Simulation summary

[r²SCAN on r²SCAN+rVV10 geometries] hydrogen-passivated Si(110) surface with one H per outermost Si atom, C atom (in C2H5O2; bonded to H, 2 O and C) of reacted acetic acid (turned into C2H5O2 (with H from the slab, on Si)), 0.80 nm⁻² coverage (remark: other products may be lower): ground-state q_Bader(C) = 1.04 e, final-state partial charge on C from Bader analysis, including the charge of the core hole = -0.06 e, Bader electron gain ΔN of the adsorbate in response to core ionization (overestimates the transferred charge) = 0.17
[ωB97M-V/C-PCM//B3LYP-D4] the aqueous cleavage of the Si-H bond of Si(OH)3-H by HF, 3 further explicit waters, etchant at 1 mol/L, an alternative to the lowest path found, associative path (remark: this method missed its lab check): largest free energy barrier at 25 °C measured from the reactants or any preceding minimum = 82.9 kJ/mol
[r2SCAN meta-GGA] regular bond between two silicon atoms near the Si(001)/SiO₂ interface, 0.2 Å into the amorphous SiO2 from interface 2, total charge 0, reaction: Si-Si + HF → Si-F + H-Si (remark: one path at one site in one model; not checked against measurements): activation energy of the forward reaction = 0.86 eV, E_a,rev = 2.11 eV, energy of the final state relative to the initial state = -1.26 eV
[HSE06 hybrid DFT] theta-Al₂O₃, vacancy on the O sublattice complexed with a substitutional Si impurity at the Al site, ground-state structure at each charge state q (remark: not checked against measurements): relaxation volume for q = +1, E_F at the VBM = -3.2 Å³, defect relaxation volume in charge state +1 at E_F = E_CBM = 4.0 Å³, dΔE_f/dε for (001) in-plane biaxial strain (positive in tension), q = +1, ε_F = 0 at the VBM = 68 meV/%, rate of change of formation energy with axial tensile strain, stress applied along [100] only, charge +1, electron chemical potential at the valence band maximum = -54 meV/%
[HSE06 (relaxed in HSE06)] V_O defect in amorphous In-Ga oxide, In/Ga = 3/1, averaged over sites (remark: a learned potential made the glass; probably too shallow; leaves out levels buried in the valence band, so may be too shallow; some of its traps are shallow in r2SCAN, and may ionise in a larger cell): ε_def − E_CBM (occupied Kohn-Sham level), q = 0 = -1.11 eV
[ωB97M-V/SMD//B3LYP-D4] OH⁻-mediated Si–N bond breaking in the Si(NHSiH₃)₃-NH₂ cluster model of silicon nitride in water, 3 additional explicit H₂O, etchant at 1 mol L⁻¹, associative reaction path (remark: this method missed its lab check): E_el(product complex) − E_el(separated reactants) = -112.0 kJ/mol
[B2GP-PLYP-D3(BJ)//ωB97X-D3(BJ)] the gas-phase dissociative ionization e⁻ + MeCpH → C6H7 (SMILES [CH2]C1=CC=CC1) + H⁺ + 2 e⁻, parent molecule: 1-methylcyclopentadiene (remark: this method's mean absolute error is over its lab check's limit; spin-contaminated): thermochemical threshold at 0 K = 17.06 eV
[r2SCAN meta-GGA] tetragonal LaC₂ (No. 139), at the r2SCAN equilibrium geometry: G/A (ballistic) across (001) = 0.698 ×10¹⁵ S/m², G/A (ballistic) across (100) = 0.552 ×10¹⁵ S/m², G/A (ballistic) across (110) = 0.517 ×10¹⁵ S/m², G/A (ballistic) across (101) = 0.594 ×10¹⁵ S/m², G/A (ballistic) across (111) = 0.549 ×10¹⁵ S/m²
[PW6B95-D3(BJ)//ωB97X-D3(BJ)] gas-phase ligand exchange between AlF₃ and AlCl₃ to form AlClF₂ and AlCl₂F (remark: not checked against measurements): ΔH_rxn at 298 K = -0.6 kJ/mol
[r²SCAN+rVV10] Ca-Ta co-doped wurtzite GaN with 25% Ca and 12.5% Ta on the cation sites, σ = 0, monodomain, single SQS configuration, Ga₃₀Ca₁₂Ta₆N₄₈ (remark: this method missed its lab check): piezoelectric coefficient d31 = -4.1 pm/V, piezoelectric coefficient d15 = -10.2 pm/V
[ωB97X-D3(BJ)] gaseous SiH(NHtBu)2⁺, singlet, cation of: bis(tert-butylamido)hydridosilicon: q_Hirshfeld(Si) = 0.63 e, Hirshfeld net atomic charge of the lone H substituent at the central Si = -0.01 e, Hirshfeld charge on each tert-butylamido ligand = 0.20 e
[r2SCAN meta-GGA] amorphous InGaZnO4 of low density (4.75 g/cm³), O atom (bonded to 2 In and 1 Zn; 3.10 Å from the defect) at an O vacancy holding two H (charge +2; as one H on metal and a hydroxyl; the missing O was bonded to 2 In and 1 Ga; nearest metals Ga at 1.7 Å, In at 2.0 Å, In at 2.4 Å, Ga at 3.3 Å and Zn at 3.8 Å) (remark: such values missed their lab check; a learned potential made the glass): C_Q (e²qQ/h) of ¹⁷O = 5.38 MHz, quadrupolar asymmetry parameter η_Q = 0.53
[PBE0-D3(BJ)/SMD//B3LYP-D4] Si-O hydrolysis of Si(OH)₃-OAl(OH)₂(H₂O)(aq) by H2O (Al silicate cluster), associative reaction in pure water with 3 more waters included explicitly (remark: this method missed its lab check; includes the metal's uptake of water; the metal may hold too few waters; forms with a further bridge, which can be much lower, were left out): G_rel of the product complex (25 °C, reference: infinitely separated reactants) = 0.6 kJ/mol
[ωB97M-V/C-PCM//B3LYP-D4] the aqueous cleavage of the Ge-H bond of GeH(GeH3)2-H (a cluster model of germanium) by OH⁻ with N(CH3)4⁺, 3 further explicit waters, etchant at 1 mol/L, its parts already together, an alternative to the lowest path found, direct path with no adduct (remark: this method missed its lab check; ωB97M-V's barriers for Ge and SiGe are far above those from measured etch rates): largest free energy barrier at 25 °C measured from the reactants or any preceding minimum = 128.4 kJ/mol
[r²SCAN-D4//ωB97X-D3(BJ)] gas-phase dissociative ionization e⁻ + RhCp(chd) → RhCp + chd⁺ + 2 e⁻, chd: 1,3-cyclohexadiene (remark: not checked against measurements): thermochemical threshold at 0 K = 11.31 eV
[r²SCAN+rVV10] trisilylamine adsorbed on bare Cu2O(111), molecular adsorbate, areal density 0.81 nm⁻² (remark: partly dissociated, with a bond stretched by over 18%; the surface is metastable, as it has a lower form; at best metastable, as a reacted form is lower in r2SCAN+rVV10): E_def(surface) = 1.75 eV, adsorbate preparation energy = 2.76 eV, interaction energy between the deformed adsorbate and the deformed surface = -6.16 eV, nonlocal dispersion contribution to the adsorption energy = -0.47 eV